Computed values

compound  space group  case  functional  remark  result
borosilicate glass Si-O scission by OH⁻ (aqueous, cluster model SiF3-OB(OH)2)  -  explicit solvation by 3 further H2O, 1 mol dm⁻³ etchant, associative mechanism as an alternative to the lowest route found  LC-ωPBE-D3(BJ)/SMD//B3LYP-D4  this method missed its lab check  Gibbs energy of activation at 25 °C taken as the largest increase from the reactants or any preceding minimum 57.0 kJ/mol
vacant O site in amorphous In–Ga–Zn oxide (In:Ga:Zn = 4:1:1)  -  sample #4 (174 atoms), Fermi level at the CBM, relative to ½O2  HISS  a learned potential made the glass; not checked against measurements  formation energy of the most favorable site in the 0 charge state 2.88 eV
monoclinic ZrO2, space group P21/c, doped with strontium (3.12% of cation sites) and containing 1.56% compensating oxygen vacancies  -  +2% biaxial strain relative to the polar phase's (001) plane, lowest-energy orientation for this phase, one Zr31SrO63 SQS cell  r²SCAN  not checked against measurements  pseudocubic short-axis length 5.179 Å; middle pseudocubic lattice parameter 5.182 Å; maximum pseudocubic lattice parameter 5.403 Å
zinc-blende GaP  F-43m  vacancy of Ga next to a vacancy of P, charge +2, spin 1, about Cs symmetry  HSE  such values missed their lab check; not corrected for spin contamination; values under 150 MHz may be the supercell's  spin-spin contribution to the zero-field splitting D 832 MHz; absolute value of the rhombic ZFS parameter E (spin-spin part) 122 MHz
the reactant complex of the gas-phase reaction Al(CH3)3 + Si(NH2)4 → Al(CH3)2(NH2) + Si(CH3)(NH2)3  -  singlet; second reactant: a molecular model of an amino group; surface modeled: silicon nitride  ωB97X-D3(BJ)  -  r(Al–C) of the scissile bond 1.98 Å; Mayer bond order for the aluminum–carbon bond that undergoes cleavage in the reaction 1.02; r(Si–N) of the scissile bond 1.79 Å; Mayer bond order for the silicon–nitrogen bond that undergoes cleavage in the reaction 0.94; Al-N bond distance (bond that forms during the reaction) 2.07 Å; Mayer bond index of the Al-N bond that the reaction creates 0.51
thermal ALD cycle [RuCl2(CO)3]2/purge/(CH3)2NNH2/purge for Ru growth on Ru(0001)  -  doses: 10 Pa for 2 s then 100 Pa for 10 s, with 5 s purges  a mean-field microkinetic model on r2SCAN+rVV10//rev-vdW-DF2 (worse than guessing on published processes)  this model missed its lab check; the model has no sink for the precursor's carbon, so any that stays limits growth; no growth of Ru; that may be false, as this functional puts deposition too far uphill; not yet steady  net Ru atom uptake per ALD cycle at 300 °C 0.027 atoms/nm²
diffusion of the Al vacancy along the coincidence interface of RuAl(110) with Ti-terminated TiN(111)  -  commensurate 13:21 interface supercell, rotated 11.3°, TiN strained 1.7%/-1.2%  GGA-PBEsol  the same calculation in r2SCAN missed its lab check; an idealized interface; not relaxed in its magnetic state  lowest-direction migration energy relative to bulk -0.07 eV; migration barrier in the easiest direction minus the bulk's, plus the segregation energy -1.07 eV
Cu/Cu(111), single adatom at a B-type step with alternating Cu and Ti edge atoms  -  -  r2SCAN+rVV10  this method missed its lab check on barriers; the slab's magnetism may be an artefact; the added element's arrangement is assumed  upper-terrace diffusion barrier (hopping) 0.052 eV; E_d for hopping along the lower side of the step edge 0.718 eV; step-descent barrier by hopping, from the upper step edge 0.500 eV; ES barrier for descent by hopping, E_saddle(step) − E_saddle(terrace) 0.166 eV; exchange barrier for interlayer transport down the step, measured from the upper-edge site 0.058 eV; ES barrier for descent by exchange, E_saddle(step) − E_saddle(terrace) -0.276 eV